Formula; System; Method; Remark; net Bader charge on the reacting Si atom at the saddle point [e]; net Bader charge on the reacting O atom at the saddle point [e]
amorphous SiO2 slab with an areal density of 4.1 OH per nm²; etch step (*O)3SiF + HF(g) + HF(g) → (*O)2SiF2 + *OH + HF(g) (HF breaking the Si-O back bond, with a second HF as the proton's relay), bonded neighbors of one Si in the initial state: F (1.59 Å), O (1.60 Å), O (1.62 Å), O (1.63 Å), lateral cell area 1.45 nm²; r2SCAN+rVV10; "one patch of a glass that a learned potential made; one site of one small amorphous model; the reference surface relaxed to a lower form; the surface is metastable, as it has a lower form"; 3.37; -1.59